- BaGe₃ (barium germanide) in P6₃/mmc, no. 194, O interstitial: r2SCAN meta-GGA E_bind (single O interstitial) 2.28 eV, lattice volume expansion due to a single oxygen interstitial 7.0 Å³, change in total magnetic moment of the cell on adding one O atom 0.00 μB
- CaIrSi₃ (calcium iridium silicide) in I4mm, no. 107: PBEsol, Reuss's bound at 300 K PBEsol-calculated K_Reuss at room temperature 113 GPa